Computed values

Q: What does vdW-DF give for S on the F site (S_F) in tetragonal potassium bifluoride (1 in every 16 substituted)?
A: The net magnetic moment of the simulation cell (spin only) is 1 μ_B and the maximum spin magnetic moment on a single atom is 0.828 μ_B.

Q: What does AM05 give for P on the O site (P_O) in B1 strontium oxide (1 in every 16 substituted)?
A: The net magnetic moment of the simulation cell (spin only) is 0.999 μ_B and the maximum spin magnetic moment on a single atom is 0.297 μ_B.

Task: estimate the r²SCAN+D3(BJ) result for Ge substituting for Al (site 2 of 2) in AlH3 [Pnnm] (8.33% Ge) (remark: doubtful).
Answer: net magnetic moment of the simulation cell (spin only) 1 μ_B

Q: What does AM05 give for N on the O site (N_O) in silver plumbite [C2/c] (25% N-doped) (remark: doubtful: the moment doesn't fit the electron count, so bands are partly filled on this k-mesh)?
A: The net magnetic moment of the simulation cell (spin only) is 0.550 μ_B and the maximum spin magnetic moment on a single atom is 0.251 μ_B.

Q: What does LDA give for Ga on the Ge site (Ga_Ge) (site 7 of 10) in Ge5Si [P3m1] (2.5% Ga-doped) (remark: doubtful)?
A: The net magnetic moment of the simulation cell (spin only) is 0.000 μ_B and the maximum spin magnetic moment on a single atom is 0.000 μ_B.

Q: What does PBEsol give for a neutral missing Cd atom (V_Cd) (site 4 of 6) in Cd3Se2Te [P3m1] (supercell of 36 atoms) (remark: doubtful)?
A: The net magnetic moment of the simulation cell (spin only) is 0.141 μ_B and the maximum spin magnetic moment on a single atom is 0.013 μ_B.

Task: estimate the PBE+D3(BJ) result for a neutral missing In atom (V_In) in AlInAsSb [R3m] (supercell of 28 atoms) (remark: doubtful: the moment doesn't fit the electron count, so bands are partly filled on this k-mesh).
Answer: net magnetic moment of the simulation cell (spin only) 1.498 μ_B and maximum spin magnetic moment on a single atom 0.658 μ_B

Q: What does SCAN give for As on the O site (As_O) in SiGeN2O [P21] (25% As-doped)?
A: The net magnetic moment of the simulation cell (spin only) is 1 μ_B and the maximum spin magnetic moment on a single atom is 0.392 μ_B.